Simulation summary

amorphous In-Zn-O with In:Zn = 5:1, O atom (bonded to 3 In and 1 Zn; 3.22 Å from the defect) at an O vacancy (charge 0; the missing O was bonded to 3 In; nearest metals In at 1.6 Å, In at 1.7 Å, In at 2.0 Å and In at 3.8 Å); r2SCAN (remark: not checked against measurements; a learned potential made the glass; with the core hole its sign may differ); O 1s binding energy shift in the initial-state approximation, relative to the O mean in the pristine film 0.20 eV; initial-state O 1s core-level binding energy shift relative to the same atom in the defect-free structure -0.09 eV
polar orthorhombic (Pca21) Hf0.5Zr0.5O2 with Gd on 12.5% of the cation sites and compensating vacancies on 3.12% of the O sites, clamped to the polar phase's (001) plane at 0% biaxial strain, in its own lowest orientation, one quasi-random Hf14Zr14Gd4O62 cell; r²SCAN+rVV10 (remark: not checked against measurements); energy above the polar Pca2_1 film 0.0 meV per formula unit
silylated a-SiO2 (OSiMe3: 2.1 nm⁻², OH: 2.1 nm⁻²), etch step (*O)3Si(OSi(CH3)3) + HF(g) + H2O(g) → (*O)3SiF + H2O(g) + Si(CH3)3(OH)(g) (HF replacing OSi(CH3)3, with H2O as the proton's relay), at the Si that starts bonded to O at 1.59, O at 1.61, O at 1.65 and O at 1.65 Å, whose 1.59 Å bond breaks, 1.45 nm² cell; HSE06-D3(BJ)//r²SCAN+rVV10 (remark: one patch of a glass that a learned potential made; one site of one small amorphous model); calculated thin-slab energy gap before the reaction step, taking surface states into account 6.50 eV; energy of the highest occupied state of the initial slab, referenced to vacuum -7.68 eV; position of the slab's lowest empty level prior to reaction, with the vacuum level set to zero -1.18 eV
TiSi2 (Fddd), free-standing 0.87 nm thick (111) film, with a the shortest axis and c the longest, 14 atomic layers, both faces Si-terminated and cut 0.28 Å above the next Si layer, with 4.4 O atoms/nm² adsorbed in an ordered layer on the top face, 300 K, current along [1-10]; r2SCAN (remark: not checked against measurements; partly reconstructed from the ideal cut; for the clean film: partly reconstructed from the ideal cut); fraction of the adsorbate-free film's ballistic conductance along the same lattice direction 0.866
unsupported 4-cation-layer (111) slab cleaved from ferroelectric o-Hf0.5Zr0.5O2 (Pca21), polar axis c, Hf and Zr in alternate planes, with 4 H2O taken up on each face and 1 × (H⁺ taken off on the positive face and H⁺ added on the negative face) per 45 Å² cell; one-shot HSE06 on r²SCAN+rVV10 orbitals and geometries (remark: not checked against measurements; some molecules are loosely bound and turn easily; sensitive to the arrangement of H; the k-mesh can miss a band edge); χ (P⁺ surface) 1.49 eV
Nb (Im-3m), substitutional Ir (Nb site) at the 1/2⟨111⟩ dislocation of edge character, Burgers vector 1/2⟨111⟩, line along ⟨112⟩, glide plane (110), one defect per 8.0 Å of line; RPBE on PBEsol geometries (remark: the same calculation in r2SCAN missed its lab check in other metals); defect–dislocation binding energy, positive for attraction 0.07 eV
vapor-phase oxidative addition (OA) step RhCl(CO) + PH3 → RhH(PH2)Cl(CO); PW6B95-D3(BJ)//ωB97X-D3(BJ) (remark: the same calculation in ωB97M-V missed its lab check on activation energies); enthalpy of activation at 298 K (singlet pathway, from separated reactants) -77.9 kJ/mol
Hf0.5Zr0.5O2 (polar orthorhombic, No. 29) doped with Si and Ce on 3.12% and 3.12% of the cation sites respectively, stress-free, one quasi-random Hf15Zr15SiCeO64 cell, single domain, axis 1 the long one and 3 along the polarization as counted from fluorite; r2SCAN (remark: not checked against measurements); piezoelectric coefficient e33 -1.18 C m⁻²; piezoelectric coefficient e31 -1.76 C m⁻²; piezoelectric coefficient e32 -1.61 C m⁻²; piezoelectric coefficient e15 -0.20 C m⁻²; piezoelectric coefficient e24 0.75 C m⁻²
3C-SiC, magnesium-on-silicon substitution (Mg_Si), 3C polytype, charge -1, spin 1/2, about C3v symmetry, nucleus: Mg with 4 C at 2.06 to 2.20 Å, part of the defect, 2.2 Å from the atom with the most spin; DD-PBE0 on HSE06 geometries (remark: the isotropic part lacks core polarization); A_iso(²⁵Mg) 6.16 MHz; b(²⁵Mg) = (A∥ − a)/2 -3.14 MHz
the gas-phase oxidative addition Rh(EtCp)(CO) + PH3 → RhH(EtCp)(PH2)(CO); r²SCAN-D4//ωB97X-D3(BJ) (remark: the same calculation in ωB97M-V missed its lab check on transition metals' reaction enthalpies); ΔH_rxn at 298 K -193.2 kJ/mol
beta-Ga2O3 (C2/m), Cl on O's site next to Li on Ga's site, charge 0, spin 1/2, on the Ga site with 4 O at a mean 1.84 Å and the O site with 3 Ga at a mean 1.91 Å, about C1 symmetry, nucleus: Li with 3 O at 1.78 to 1.88 Å and 1 Cl at 2.27 Å, part of the defect, 1.88 Å from the atom with the most spin; HSE06; contact hyperfine coupling to the lithium-7 nucleus -3.60 MHz; lithium-7 axial hyperfine parameter (A∥ − a_iso)/2 2.97 MHz; local spin population from Voronoi analysis -0.005 electrons; PAW-sphere p spin population of the atom -0.001 electrons
Ir(111) (clean), band of the symmetric C-H stretch of CH3 bonded to Ga (2 modes per cell) at the reacting site after the step GaMe3 → GaMe2* + Me*, 1.0 nm² cell; rev-vdW-DF2 (remark: not checked against measurements; the product may have lower forms); infrared intensity I⊥ (per cell, field perpendicular to the surface plane) 8.4 km/mol
AlN(10-10), with one OH on each top Al and one H on each top N, F atom (in F6W; bonded to W; one of 4 alike) of reacted WF6 (turned into F6OW (with O from the slab, on Al)), coverage 1.08 per nm²; r²SCAN ΔSCF on r²SCAN+rVV10 geometries (remark: its lab check passed, but had no case like this; the surface is metastable, as it has a lower form; other products may be lower); BE(F 1s) relative to E_vac of the surface prior to adsorption (single-line experimental calibration) 690.43 eV
H_i in a melt-quenched a-InGaZnO4 model, dT/dt = -270 K/ps during the quench, charge +1, as a hydroxyl whose O is bonded to In at 2.10 Å, Zn at 2.14 Å, Zn at 2.23 Å, with the next O 2.03 Å from H; r2SCAN (remark: a learned potential made the glass; this method's wavenumbers just missed their lab check); ω(O-H), harmonic stretch 3553 cm-1; length of the O–H bond 0.975 Å; QB(H) 0.60 e
α-Al2O3(1-102) after hydroxylation, with 4.1 OH/nm² in terminal and 4.1 OH/nm² in bridging positions, surface Al atom (bonded to 5 O, and to S of the adsorbate; 1.6 Å below the adsorbate-free surface's top heavy atom) beside reacted H2S (split into SH (on Al) and H (on O)), coverage 0.82 per nm²; r²SCAN ΔSCF on r²SCAN+rVV10 geometries (remark: its lab check passed, but had no case like this; its calibration, in a metal, may not carry over; other products may be lower); BE(Al 2p3/2) relative to E_vac of the surface prior to adsorption (single-line experimental calibration) 79.18 eV
inverse spinel Zn2SnO4 (P4122), tungsten-on-tin substitution (W_Sn); r²SCAN with HSE06 band edges + a polaron self-interaction correction; ZPL for capture of a valence-band hole (initial charge state +1) 2.27 eV; dFC (hole capture, initial charge state +1) 0.80 eV; mean phonon energy Eph for capture of a hole by the +1 charge state 69 meV; lower bound on the HR factor for hole capture at charge +1 11.4; classical activation energy for non-radiative capture of a hole by the defect with charge +1 0.69 eV; emission FWHM at 300 K for hole capture in charge state +1 0.59 eV
Nb3Al (Pm-3n), suspended (100)-oriented film, 0.98 nm in thickness,, 7 atomic layers, both faces Al/Nb-terminated, 300 K, current along the less conductive in-plane <100> axis; PBEsol + non-self-consistent spin-orbit coupling on rescaled r²SCAN geometries (remark: not checked against measurements; functionals differ widely on its moments); Sharvin conductance per unit width with EF shifted by -0.2 eV 5.41 G₀/nm; Sharvin conductance per unit width with EF shifted by -0.1 eV 5.94 G₀/nm; Sharvin conductance per unit width with EF shifted by +0.1 eV 4.79 G₀/nm; Sharvin conductance per unit width with EF shifted by +0.2 eV 4.85 G₀/nm
isolated Os adatom on Pd(111); PBEsol (remark: functionals disagree on its spin); nearest-neighbour distance to Pd at the preferred adsorption site 2.39 Å; Δz from the clean surface's topmost atom, at the most stable binding site 1.66 Å; net atomic charge from Bader analysis at the most stable site 0.25 e; absolute Hirshfeld spin moment of the adatom at its most stable site 2.40 μB; relative energy of the hcp site with respect to the fcc site 0.060 eV
gaseous BH(NiPr2), name: (diisopropylamido)hydridoboron; ωB97M-V//ωB97X-D3(BJ) (remark: not checked against measurements); adiabatic electron affinity 0.04 eV
H-covered Ge(001)-2×1, reaction SnH4(g) + H* → SnH3* + H2(g) (exchange with a surface group; the two bonds swap partners) at a surface Sn atom next to Ge, 2.56 nm² cell; transition-state theory on RPBE//r²SCAN+rVV10 (remark: not checked against measurements); log10 of the reaction rate per free site in s⁻¹ from the gas at 1 Torr and 300 °C -9.5; log10 of the reaction rate per free site in s⁻¹ from the gas at 1 Torr and 400 °C -7.7; log10 of the reaction rate per free site in s⁻¹ from the gas at 1 Torr and 500 °C -6.3
BN (F-43m), cleavage along the (111) plane, cut between atomic planes 1.56 Å apart, with B outermost on one side and N on the other; HSE06 on r²SCAN geometries (remark: not checked against measurements; may depend on the slab's thickness; the slab has begun to turn into another phase); ideal work of separation to form two surfaces relaxed with (1×1) periodicity 12.68 J m-2
AlEt3 adsorbed on Ge(100)-(2×1), with one OH and one H on each dimer, and every OH on the same side of the row, coverage 0.78 per nm², intact; r²SCAN+rVV10 (remark: at best metastable, as a reacted form is lower in r2SCAN+rVV10); closest bonding distance of adsorbate Al to surface O 1.91 Å; maximum change in Al–C bond length upon adsorption 0.037 Å
amorphous oxide with a metal composition of In:Ga:Zn = 1:4:1, Zn atom (bonded to 4 O; 3.57 Å from the defect) at an O vacancy with one H 2.0 Å away (charge -1; as H on metal; the missing O was bonded to 1 In and 2 Ga; the metals nearest to the vacant site are Ga at 1.5 Å, In at 1.6 Å, Ga at 2.3 Å, Ga at 3.3 Å and Zn at 3.6 Å); HSE06 on r²SCAN geometries (remark: such values missed their lab check; a learned potential made the glass; metals trap two of the electrons, and in HSE06 such forms are almost never as stable as charge +1); ⁶⁷Zn quadrupole coupling C_Q (eQV_zz/h) 31.4 MHz
Si (Fd-3m), Si-site Be impurity at the 90-degree Shockley partial dislocation, Burgers vector 1/6⟨112⟩, line along ⟨110⟩, glide plane (111), core structure: glide set, with the double-period reconstruction, one defect per 15.4 Å of line; HSE06 on r²SCAN geometries (remark: the same calculation in r2SCAN missed its lab check); dislocation binding energy for a Fermi level 0.09 eV above the valence band maximum, positive if attractive 0.93 eV; dislocation binding energy for a Fermi level 0.97 eV above the valence band maximum, positive if attractive 0.30 eV